Calculated properties

When Ba3ScTi2O9 (space group P-3m1) is calculated with DFT-r2SCAN, the density of states N(E) averaged over approximately EF ± 0.4 eV is 0.436 states/eV per atom, the near-EF spin polarization is -44.95 % and the max. atomic spin moment ms is 0.200 μ_B.
We ran DFT-r2SCAN on a neutral Cs vacancy (V_Cs) in tetragonal PdCs₂I₂Br₄ (space group I4/mmm) (supercell size: 36 atoms, reference: pure elements) and found that its defect formation enthalpy ΔHf is 4.75 eV.
We ran r2SCAN+D3(BJ) on O-site Cl (Cl_O) (4-fold site) in orthorhombic VBiMg₂O₆ (space group Cmcm) (substituted fraction x = 1/24) and found that its substitutional energy is 3.49 eV.
We ran DFT-HSE06 on Si-site As (As_Si) (3-fold site) in monoclinic Cu₄Hf₃Si₄ (space group C2/m) (substituted fraction x = 1/12) and found that its density of states N(E) averaged over approximately EF ± 0.4 eV is 0.318 states/eV per atom.
When a neutral Ni vacancy (V_Ni) (12-fold site) in tetragonal Ni₅ZrAs (space group P4/mmm) (supercell size: 28 atoms, reference: pure elements) is calculated with DFT-r2SCAN, the defect formation enthalpy ΔHf is 1.40 eV.
We ran rev-vdW-DF2 on a free-standing 2D crystal of monoclinic ordered Hf₀.₅Ti₀.₅S₀.₅Se₁.₅ (space group C2/m) (2L) and found that its density of states N(E) averaged over approximately EF ± 0.2 eV is 0.118 states/eV per atom.
We ran MACE-MPA-0 (machine-learned potential) on the neutral Ar interstitial (Arᵢ) in trigonal TiCsO₆I (space group P312) (supercell size: 27 atoms, reference: pure elements) and found that its defect formation enthalpy ΔHf is 0.76 eV.
When trigonal Cu₃Ag₂Co (11-20) (space group P-3m1) (8.0 Å thick film) is calculated with DFT-HSE06 (remark: doubtful: the cells may be in different spin or electronic states, so their differences needn't come from the stated change), the total magnetic moment per atom is 0.33 μB/atom.
When La substituting for Ca in Ba3CaAu (space group R-3m) (1 in 7) is calculated with DFT-r2SCAN (remark: doubtful: two programs disagree under PBEsol), the density of states N(E) averaged over approximately EF ± 0.4 eV is 1.364 states/eV per atom.
We ran DFT-r2SCAN on a neutral In vacancy (V_In) in cubic SnIn₃ (space group Pm-3m) (In-rich limit, 32-atom supercell) (remark: doubtful) and found that its defect formation enthalpy ΔHf is 0.13 eV.
We ran MACE-MPA-0 (machine-learned potential) on Ca2ScCu9 (space group C2/m) and found that its elastic constant C44 is 26.28 GPa, its polycrystalline Poisson's ratio ν (Hill average) is 0.338, its polycrystalline P-wave velocity is 4.393 km/s, its vt (polycrystal) is 2.175 km/s and its ΘD (elastic) is 289.1 K.
When Te-site Ag (Ag_Te) (site 2 of 5) in rhombohedral Ga₇Te₁₀ (space group R32) (substituted fraction x = 1/20) is calculated with r2SCAN+D3(BJ) (remark: doubtful), the substitutional energy is 1.98 eV.
When Mn substituting for B (6-fold site) in alpha-B (space group R-3m) (1 in 48) is calculated with DFT-r2SCAN, the lattice parameter along the a axis is 4.841 Å, the lattice constant c is 12.71 Å, the average distance from the dopant site to its 6 nearest neighbors is 2.081 Å and the relative change in volume per atom is 0.381 %.
When orthorhombic Co₄IrRu (010) (space group Amm2) (3.9 Å thick film) is calculated with DFT-PBEsol, the density of states N(E) averaged over approximately EF ± 0.2 eV is 1.347 states/eV per atom, the near-EF spin polarization is -39.17 % and the max. atomic spin moment ms is 1.875 μ_B.
When tetragonal Ag₃Pt (space group I4/mmm) is calculated with MACE-MPA-0 (machine-learned potential), the mean atomic volume is 17.2 Å³/atom.
When a neutral Sc-on-Ga antisite in ScPdGa (space group P-6m2) (36-atom cell) is calculated with DFT-r2SCAN, the density of states N(E) averaged over approximately EF ± 0.4 eV is 0.572 states/eV per atom.
When a neutral Al vacancy (V_Al) in tetragonal SnAlTi₂ (space group P4/mmm) (supercell size: 32 atoms, reference: pure elements) is calculated with DFT-PBEsol, the defect formation enthalpy ΔHf is 1.95 eV.
When Si-site vanadium in orthorhombic silicon diselenide (substituted fraction x = 1/12) is calculated with r2SCAN+D3(BJ)-ATM (remark: doubtful: it includes the strain energy of another functional's geometry), the substitutional energy is -0.35 eV.
When a neutral Mo antisite on the Te site (Mo_Te) (site 1 of 3) in monoclinic ordered MoS₁.₂₅Te₀.₇₅ (space group Pm) (supercell size: 24 atoms, reference: pure elements) is calculated with N12 (remark: doubtful: it includes the strain energy of another functional's geometry), the defect formation enthalpy ΔHf is 4.87 eV.
We ran DFT-r2SCAN on orthorhombic LaNaC₂O₆ (space group Pmc2₁) and found that its lattice parameter along the a axis is 5.171 Å, its b lattice parameter is 6.438 Å and its lattice constant c is 7.190 Å.
When a neutral Ge antisite on the vanadium site (Ge_V) in cubic WV₆Ge (space group Pm-3) (32-site supercell) is calculated with DFT-r2SCAN, the density of states N(E) averaged over approximately EF ± 0.4 eV is 0.875 states/eV per atom.
When orthorhombic MgCaBa₃ (001) (space group Cmcm) (6.2 Å thick film) is calculated with HSEsol (remark: doubtful: it includes the strain energy of another functional's geometry), the γ_surf is 0.33 J m-2.
We ran DFT-PBEsol on the (10-10) surface of Hf2Mn3Ge (space group P63/mmc) (12.8 Å film) and found that its mean nearest-neighbor separation is 2.483 Å, its film thickness (nucleus to nucleus) is 11.62 Å and its shortest interatomic distance is 2.038 Å.
We ran DFT-HSE06 on tetragonal SnNb₂ (001) (space group I4/mmm) (13.6 Å thick film) and found that its E_vac − EF is 3.64 eV.
When Ge-site Co (Co_Ge) in wurtzite-derived magnesium germanium nitride (Co doping level: 25%) is calculated with DFT (LDA), the net magnetic moment of the simulation cell (spin only) is 1 μ_B and the max. atomic spin moment ms is 0.716 μ_B.
When a neutral Ti vacancy (V_Ti) (15-fold site) in hexagonal Pt₃Ti₅ (space group P6₃/mcm) (Ti-rich limit, 32-atom supercell) is calculated with DFT-r2SCAN, the defect formation enthalpy ΔHf is 3.36 eV.
We ran DFT-r2SCAN on orthorhombic WSeTe (space group Pmmn) (remark: doubtful: it includes the strain energy of another functional's geometry) and found that its heat of formation is -0.33 eV per atom.
We ran DFT-HSE06 on P-site Si (Si_P) (next to 1 Al and 3 Ga) in monoclinic AlGa₆P₂As₅ (space group Cm) (substituted fraction x = 1/6) and found that its calculated max. energy gap near EF is 1.783 eV and its calculated E_gap (HOMO-LUMO) is 0.000 eV.
We ran DFT-r2SCAN on tetragonal ditungsten boride (101) (space group I4/mcm) (7.2 Å thick film) and found that its mean nearest-neighbor separation is 2.280 Å, its film thickness (nucleus to nucleus) is 5.578 Å and its shortest interatomic distance is 2.106 Å.
We ran BLYP on tetragonal MoNb₂Zr (space group P4/mmm) and found that its density of states N(E) averaged over approximately EF ± 0.2 eV is 1.162 states/eV per atom and its average vF is 4.399 10⁵ m/s.
When a neutral W vacancy in Ta5W (space group Cmmm) (24-atom cell, Ta-rich) is calculated with r2SCAN+SOC (remark: doubtful: it includes the strain energy of another functional's geometry), the defect formation enthalpy ΔHf is 3.23 eV.
When a neutral As vacancy (V_As) in rhombohedral ordered AlP₀.₅As₀.₅ (space group R-3m) (32-site supercell) is calculated with HSE12s, the density of states N(E) averaged over approximately EF ± 0.4 eV is 0.177 states/eV per atom.